HSE06+rVV10 on r2SCAN+rVV10 geometries run on Ca single atom on defective free-standing 1H-MoSe2 monolayer with a seven-atom vacancy (1 Mo + its 6 Se neighbours) (remark: the same calculation in r2SCAN+rVV10 missed its lab check; the empty opening is metastable) finished: binding energy at the most stable site, relative to the free atom (positive = bound) = 5.03 eV, ETS − E_free atom for penetration through the sheet = -4.83 eV, lowest-energy-site energy with respect to an adatom on the pristine monolayer = -3.81 eV, energy of the penetration transition state referenced to the adatom on the pristine sheet = -3.61 eV
PBEsol on rescaled r2SCAN geometries run on Ru (P6_3/mmc, #194), Cu_Ru-B_i pair, 96-site supercell, 4.49 Å apart, sharing 1 host neighbour, B beside 6 Ru (remark: not checked against measurements) finished: E_bind (> 0 attractive, < 0 repulsive) = 0.043 eV
RPBE-D3(0) on r2SCAN+rVV10 geometries run on one N atom on free-standing monolayer h-BN with a six-atom hole (one ring) (remark: barely checked against measurements) finished: adsorption energy at the most favorable site (isolated-atom reference, positive if exothermic) = 4.92 eV, E_ads(½ N2) at the deepest site = 0.11 eV, change in adsorption energy from the pristine sheet to the deepest site, negative if more strongly bound = -4.51 eV
PBEsol on rescaled r2SCAN geometries run on RuAl (Pm-3m), Ti-O pair (Ti on Al's site and interstitial O), CsCl type structure, 108-site supercell, 4.52 Å apart, sharing no host neighbours, O beside 2 Al and 1 Ru (remark: not checked against measurements) finished: E_bind (> 0 attractive, < 0 repulsive) = 0.014 eV
RPBE on rescaled r2SCAN geometries run on Mo (Im-3m), B-H pair (interstitial B and interstitial H), 108-site supercell, 3.10 Å apart, sharing 1 host neighbour, B beside 6 Mo, H beside 4 Mo (remark: not checked against measurements) finished: E_bind (> 0 attractive, < 0 repulsive) = -0.017 eV
r2SCAN run on Rh (Fm-3m, #225), Ru_Rh-O_i pair, 108-site supercell, 4.20 Å apart, sharing 1 host neighbour, O beside 4 Rh (remark: not checked against measurements) finished: E_bind (> 0 attractive, < 0 repulsive) = 0.037 eV
r2SCAN+rVV10 run on one Li atom on free-standing monolayer 1H-MoS2 with one S vacancy in the upper face, at 6% biaxial tension (remark: this method missed its lab check) finished: binding energy at the most stable site, relative to the free atom (positive = bound) = 3.19 eV, ETS − E_free atom for penetration through the sheet = -1.06 eV, energy change on moving one Li atom from the bulk to its most stable site = -1.57 eV, saddle-point energy for Li permeation through the sheet, relative to bulk Li = 0.57 eV, lowest-energy-site energy with respect to an adatom on the pristine monolayer = -0.39 eV, energy of the penetration transition state referenced to the adatom on the pristine sheet = 1.75 eV
r2SCAN run on Nb (Im-3m, #229), Ta_Nb-O_i pair, 108-site supercell (remark: not checked against measurements) finished: binding energy Eb in the most energetically favorable arrangement identified (positive values indicate attraction) = 0.059 eV
r2SCAN+rVV10 run on isolated Zr atom on suspended graphene with a 555-777 reconstructed double vacancy (remark: this method missed its lab check; a lower state that displaces an atom of the sheet isn't counted) finished: binding energy at the most stable site, relative to the free atom (positive = bound) = 4.22 eV, energy change on moving one Zr atom from the bulk to its most stable site = 1.73 eV, lowest-energy-site energy with respect to an adatom on the pristine monolayer = -2.36 eV
r2SCAN run on NiSi (Pnma, #62), off-center N_Ni paired with off-center O_Ni, MnP type structure, 96-site supercell (remark: not checked against measurements; may include binding to the vacancies beside the guests; the two sharing one site, which wasn't tried, may be lower; the interaction reaches far, so further shells and periodic images may matter) finished: binding energy Eb in the most energetically favorable arrangement identified (positive values indicate attraction) = 1.788 eV
rev-vdW-DF2 on r2SCAN+rVV10 geometries run on Hf single atom on defective free-standing 1H-MoSe2 monolayer with a seven-atom vacancy (1 Mo + its 6 Se neighbours) (remark: the same calculation in r2SCAN+rVV10 missed its lab check; the empty opening is metastable) finished: binding energy at the most stable site, relative to the free atom (positive = bound) = 9.02 eV, ETS − E_free atom for penetration through the sheet = -8.58 eV, lowest-energy-site energy with respect to an adatom on the pristine monolayer = -6.92 eV, energy of the penetration transition state referenced to the adatom on the pristine sheet = -6.47 eV
r2SCAN run on Cu (Fm-3m, #225), Zn_Cu-H_i pair, 108-site supercell, 2.03 Å apart, sharing 4 host neighbours, H beside 5 Cu (remark: not checked against measurements) finished: E_bind (> 0 attractive, < 0 repulsive) = -0.136 eV
RPBE on r2SCAN+rVV10 geometries run on one Re adatom on free-standing monolayer 1H-MoS2 carrying a columnar O double substitution of S (remark: the same calculation in r2SCAN+rVV10 missed its lab check) finished: binding energy at the most stable site, relative to the free atom (positive = bound) = 2.48 eV, ETS − E_free atom for penetration through the sheet = 0.77 eV, lowest-energy-site energy with respect to an adatom on the pristine monolayer = -1.51 eV, energy of the penetration transition state referenced to the adatom on the pristine sheet = 1.74 eV
r2SCAN run on AlNi (Pm-3m, #221), Cl_Ni–O_Ni pair (with O off-center), CsCl type structure, 108-site supercell (remark: not checked against measurements; may include binding to the vacancy beside O; the two sharing one site, which wasn't tried, may be lower; the interaction reaches far, so further shells and periodic images may matter) finished: binding energy Eb in the most energetically favorable arrangement identified (positive values indicate attraction) = 0.684 eV
r2SCAN run on W (Im-3m, #229), interstitial C paired with interstitial O, 108-site supercell, 3.63 Å apart, sharing 1 host neighbour, C beside 6 W, O beside 4 W (remark: not checked against measurements; the interaction reaches far, so further shells and periodic images may matter) finished: E_bind (> 0 attractive, < 0 repulsive) = 0.287 eV
HSE06+rVV10 on r2SCAN+rVV10 geometries run on one Cs atom on free-standing pristine monolayer InSe (remark: the same calculation in r2SCAN+rVV10 missed its lab check; may not be converged) finished: binding energy at the most stable site, relative to the free atom (positive = bound) = 1.81 eV, ETS − E_free atom for penetration through the sheet = 1.18 eV
RPBE-D3(0) on r2SCAN+rVV10 geometries run on one O atom on free-standing monolayer h-BN with a four-atom hole (one N and its three neighbours) whose 6 rim atoms are replaced by O (remark: barely checked against measurements) finished: adsorption energy at the most favorable site (isolated-atom reference, positive if exothermic) = 2.01 eV, E_ads(½ O2) at the deepest site = 0.87 eV, change in adsorption energy from the pristine sheet to the deepest site, negative if more strongly bound = -0.41 eV
RPBE on r2SCAN+rVV10 geometries run on one Hf atom on free-standing monolayer 1H-MoTe2 with two Te vacancies, one in each face and as close as they can be (remark: the same calculation in r2SCAN+rVV10 missed its lab check; at its deepest site the atom has taken the place of one Mo, which it pushed off) finished: binding energy at the most stable site, relative to the free atom (positive = bound) = 5.19 eV, lowest-energy-site energy with respect to an adatom on the pristine monolayer = -3.89 eV
rev-vdW-DF2 on r2SCAN+rVV10 geometries run on one Sn atom on a free-standing trigonal-prismatic (1H) WSe2 monolayer with two adjacent Se top-bottom pairs missing (remark: the same calculation in r2SCAN+rVV10 missed its lab check) finished: binding energy at the most stable site, relative to the free atom (positive = bound) = 3.44 eV, ETS − E_free atom for penetration through the sheet = -1.82 eV, lowest-energy-site energy with respect to an adatom on the pristine monolayer = -2.47 eV, energy of the penetration transition state referenced to the adatom on the pristine sheet = -0.85 eV
r2SCAN+rVV10 run on one Si atom on free-standing monolayer 1H-MoS2 with two S vacancies, one in each face and as close as they can be (remark: barely checked against measurements) finished: adsorption energy at the most favorable site (isolated-atom reference, positive if exothermic) = 4.20 eV
PBEsol on rescaled r2SCAN geometries run on Ir (Fm-3m, #225), Mn_Ir-N_i pair, 108-site supercell, 1.80 Å apart, sharing no host neighbours, N beside 3 Ir (remark: not checked against measurements; the functionals find different magnetic states) finished: E_bind (> 0 attractive, < 0 repulsive) = 0.766 eV
r2SCAN run on Al (Fm-3m, #225), Co_Al-N_i pair, 108-site supercell, 1.96 Å apart, sharing no host neighbours, N beside 3 Al (remark: not checked against measurements) finished: E_bind (> 0 attractive, < 0 repulsive) = -0.517 eV
HSE06+rVV10 on r2SCAN+rVV10 geometries run on Cr on free-standing pristine graphene under +4% biaxial strain (tensile) (remark: the same calculation in r2SCAN+rVV10 missed its lab check) finished: binding energy at the most stable site, relative to the free atom (positive = bound) = 0.49 eV
RPBE-D3(0) on r2SCAN+rVV10 geometries run on single Cl atom on free-standing 1L h-BN with a single B vacancy rimmed by 3 substitutional O atoms (remark: barely checked against measurements) finished: adsorption energy at the most favorable site (isolated-atom reference, positive if exothermic) = 0.60 eV, E_ads(½ Cl2) at the deepest site = 0.70 eV, change in adsorption energy from the pristine sheet to the deepest site, negative if more strongly bound = 0.02 eV